Calculated properties

r2SCAN predicts that Ca substituting for Sr in SrNiCuGa (space group R3m) (1 in 8) has a unit-cell edge length a of 4.188 angstrom, a cell length c of 15.64 angstrom, a mean distance between the dopant and its 14 nearest neighbours of 3.338 angstrom and a relative change in volume per atom of -0.987 %.
PBEsol gives Sb4Se3Te3 (space group #71) a unit-cell edge length a of 4.261 angstrom, a cell parameter along the b axis of 6.050 angstrom, a cell length c of 21.62 angstrom, a calculated density of 6.595 g/cm³, a mean nearest-neighbour (NN) spacing of 2.950 angstrom and a minimum atomic pair distance r_min of 2.888 angstrom.
r2SCAN predicts that ZrTiZn4 (space group F-43m) has a unit-cell edge length a of 7.220 angstrom.
HSE06 predicts that silver gallium disulfide (space group #43) has a unit-cell edge length a of 8.150 angstrom, a cell parameter along the b axis of 8.152 angstrom, a cell length c of 10.46 angstrom, a calculated density of 4.620 g/cm³, a mean nearest-neighbour (NN) spacing of 2.359 angstrom and a mean separation ⟨d⟩ between gallium and its 4 closest neighbors of 2.289 angstrom. In the lab, AgGaS2 (chalcopyrite, I-42d) shows a density of 4.72 g/cm³ (X-ray).
r2SCAN predicts that Pd5Ag2Cu2Sn3 intermetallic (space group #44) has a unit-cell edge length a of 3.990 angstrom, a cell parameter along the b axis of 11.95 angstrom, a cell length c of 8.205 angstrom, a calculated density of 10.45 g/cm³, a mean nearest-neighbour (NN) spacing of 2.731 angstrom and a mean separation ⟨d⟩ between copper and its 12 closest neighbors of 2.851 angstrom.
r2SCAN predicts that a Mn dopant on a Ni site (Mn_Ni) in iridium nickel silicide (IrNi3Si4) (space group #146) (1 in 12) has a unit-cell edge length a of 6.403 angstrom, a cell length c of 7.885 angstrom, a mean distance between the dopant and its 13 nearest neighbours of 2.589 angstrom and a relative change in volume per atom of -0.179 %.
r2SCAN gives a Ni dopant on a Pd site (Ni_Pd) in Sc2RhPd intermetallic (space group #123) (1 in 8) a unit-cell edge length a of 3.218 angstrom, a cell length c of 6.593 angstrom, a mean distance between the dopant and its 14 nearest neighbours of 2.986 angstrom and a relative change in volume per atom of -0.741 %.
r2SCAN predicts that a Ga dopant on a Cd site (Ga_Cd) (next to 3 S and 1 Te) in Cd3Mg3STe5 (space group #156) (1 in 12) has a unit-cell edge length a of 4.528 angstrom, a cell length c of 22.10 angstrom, a mean distance between the dopant and its 4 nearest neighbours of 2.656 angstrom and a relative change in volume per atom of -0.160 %.